Computed values

At the r2SCAN ΔSCF on HSE06 geometries level, a Si atom (bonded to 3 C at 1.85 to 1.88 Å; 2.0 Å from the defect's centre; 3.2 Å into the 4H-SiC from the interface at the Si face (0001) of 4H-SiC) at a C vacancy (charge +2; 3.8 Å into the 4H-SiC from the interface at the Si face (0001) of 4H-SiC) in a stack of SiO2 on the {0001} faces of 4H-SiC (remark: atoms' shifts narrowly missed their lab check; one small model of the interface; the frozen core made Si's shifts 12% too large in test molecules) shows a Si 2p binding energy shift with respect to the same atom without the defect of 0.94 eV.